First-principles data

Compound, Symmetry, System, Theory, Result, experimental value
ZrGe, Pnma, -, r2SCAN meta-GGA, ΔHf -0.88 eV/atom, -
SnSe grown at 700 °C (anion share 1) with Na at a doping level of 10^20 cm⁻³, -, -, our DFT code (r²SCAN), log10 p (cm^-3) 20.44; log10 of the number of compensating elementary charges per cm³ 16.09; supersaturation (μ − μ_sat) -0.222 eV, -
W4TcP5 (31-1), "C2, #5", -, RPBE, E_ads(N) from RPBE -0.54 eV, -
rhombohedral LaCoO3, -, non-spin-polarized, r²SCAN+U, crystal density 7.40 g cm⁻³, "LaCoO3 (perovskite, R-3c): density 7.3 g/cm³ (from unit-cell volume)"
LaRh2B2, "Fddd, #70", -, r2SCAN meta-GGA, ΔHf -0.76 eV/atom, -
Li2Ac3Rh7, R-3m, -, r2SCAN meta-GGA, ΔHf -0.47 eV/atom, -
Be2SiO4, "P2_1/c, #14", -, DD-r²SCANH, "smallest vertical gap relative to the band gap Eg, both from DD-r2SCANH 0.37 eV", -
"10 µm thick, 6×10¹⁶ cm⁻³ doped wurtzite AlN drift region", -, -, GGA-PBEsol, formation energy relative to the binaries 0.0 meV per atom, -
wurtzite LaN, -, -, r²SCAN+rVV10, magnetic moment 0.00 μ_B/atom, -
PdO2 (010), "Pnnm, #58", -, r2SCAN meta-GGA, γ_surf 1.60 J/m^2, -
TiAsS, "Immm, #71", -, GGA-PBE, crystal density 5.06 g cm⁻³; energy relative to competing phases 75 meV per atom; cohesion energy 4.73 eV/atom; DOS at the Fermi level 0.16 per eV per atom, -
SrTaN2, "R-3m, #166", -, GGA-PBE, mean atomic volume 13.3 Å^3/atom, -
ThCu2P2, P-3m1, (0001) surface, r²SCAN+rVV10, ionisation energy 4.54 eV, -
PbZn2SnO6, "R-3, #148", -, r²SCAN+rVV10, magnetic moment 0.00 μ_B/atom, -
pyrochlore PbTiO3, -, -, r²SCAN+rVV10, theoretical band gap Eg 0.00 eV, -
TiS2, P-3m1, (0001) surface, GGA-PBE, γ_surf 0.01 J/m^2, -
Ge in Si(001) at +0.2% strain under I at Δμ = −0.45 eV, -, -, r2SCAN meta-GGA, surface energy (E_surf) 0.793 J/m^2; surface-clearing potential -1.12 eV; distance to the nearest phase transition 0.55 eV; ΔE_seg -0.0246 eV, -
WS2 grown at 700 °C (anion share 0.6) with Nb at a doping level of 10^19.2 cm⁻³, -, -, VASP (PBEsol with hybrid band edges), log10 p (cm^-3) 17.96; supersaturation (μ − μ_sat) -0.392 eV, -
AuScO2, "R-3m, #166", -, HSE06 hybrid DFT, theoretical band gap Eg 2.95 eV, -
⅓ CH3 + ⅓ F + ⅓ H on Si(111) at −3% strain, -, -, GGA-PBEsol, E_grafting -0.202 eV per site, -
KMgP, "P4/nmm, #129", -, r²SCAN+rVV10, energy relative to competing phases -172 meV per atom, -
Mg7O6(OH)2, P-3m1, -, DD-r²SCANH, theoretical band gap Eg 8.26 eV, -
TiOBr2, Imm2, (010) surface, "HSE06, with the vacuum from r²SCAN+rVV10", ionization potential from the HSE06 hybrid functional 7.57 eV; HSE06 electron affinity of the most stable surface 4.93 eV, -
LaPdBi, P-4m2, -, r²SCAN+rVV10, magnetic moment 0.00 μ_B/atom, -